Formula  Symmetry  Functional  Result  lab value
3R-CuAlO₂  -  DFT (PBE)  theoretical density 4.96 g/cm3; energy relative to the most stable decomposition products -34 meV atom⁻¹; cohesive energy of the solid 5.34 eV atom⁻¹  density 5.104 g/cm³ (rhombohedral, X-ray)
NaPH2  I-4  DFT (r2SCAN)  theoretical density 1.16 g/cm3; cohesive energy of the solid 2.53 eV atom⁻¹  -
NbC  P63/mmc  DFT (r2SCAN)  theoretical density 7.76 g/cm3; cohesive energy of the solid 7.55 eV atom⁻¹; Fermi-level density of states 0.377 per eV per atom  NbC (cubic, Fm-3m): density 7.82 g/cm³ (298 K), cohesive energy 8.17 eV per atom (atomization energy from thermochemical data at 298 K)
NiGa₂  Fm-3m  DFT (r2SCAN)  theoretical density 7.39 g/cm3; cohesive energy of the solid 3.76 eV atom⁻¹; Fermi-level density of states 0.39 per eV per atom  -
HfNb₂O₇  R-3m  DFT (PBE)  theoretical density 3.46 g/cm3; energy relative to the most stable decomposition products 9 meV atom⁻¹; cohesive energy of the solid 7.12 eV atom⁻¹  -
cubic Laves phase SrRh₂  -  DFT (PBEsol)  theoretical density 8.80 g/cm3; Fermi-level density of states 1.41 per eV per atom  density 8.605 g/cm³ (Cu2Mg type (C15))
Th₂RhSi₃  Fmmm  DFT (r2SCAN)  theoretical density 8.73 g/cm3; cohesive energy of the solid 6.22 eV atom⁻¹; Fermi-level density of states 0.309 per eV per atom  -
CsFeO₂  I-42d  DFT (r2SCAN)  theoretical density 4.99 g/cm3; cohesive energy of the solid 4.54 eV atom⁻¹  -